First-principles data

DFT (LDA) predicts that ZnCd2Se3 (Imm2) has a bulk modulus of 61 GPa. SevenNet-0 (machine-learned potential) predicts that ZrCe2S6 (P-3m1) has a bulk modulus of 80 GPa. PET-OMat-S (machine-learned potential) gives Ge3Si3P8 (P-6) a bulk modulus of 59 GPa. DFT (LDA) gives CoSi2 (cobalt disilicide) (I4/mmm) a bulk modulus of 199 GPa. As measured, CoSi2 (Fm-3m) has a bulk modulus of 158 GPa (298 K, 660 Å film on Si(100), from fitted C11 and C12, Brillouin scattering). PET-OMat-S (machine-learned potential) gives Hf3V2CN4 (R3m) a bulk modulus of 236 GPa. EAM (force field) predicts that Al2PtTi (Pmc21) has a bulk modulus of 126 GPa. SevenNet-0 (machine-learned potential) predicts that YNa2S2F (Cmmm) (with the lattice vectors of Na2YSe2F) has a bulk modulus of 40 GPa. DFT (LDA) predicts that Ga4TeSe2S (R3m) has a bulk modulus of 32 GPa.